Simulation summary

titania (P4_2/nmc), same cell size and shape as HfO2; PBEsol; average electron effective mass 0.69 mₑ; vs lab value: unstrained TiO2 (anatase, I41/amd): electron mass 1 m_e (smallest effective mass, slightly oxygen-deficient)
8H-zinc(II) sulfide, biaxial ε_∥ = -1%, (0001) plane; PBEsol+D3(BJ); average electron effective mass 0.17 mₑ; vs lab value: unstrained ZnS (hexagonal (C6v)): electron mass 0.28 m_e (single crystal)
CrMoO6, sheet, -1% biaxial strain in its plane; PBEsol; average electron effective mass 0.91 mₑ
Ba3ZrHf2O9 (P4/mmm), +1.5% axial strain in the [001] direction; LDA; average electron effective mass 0.48 mₑ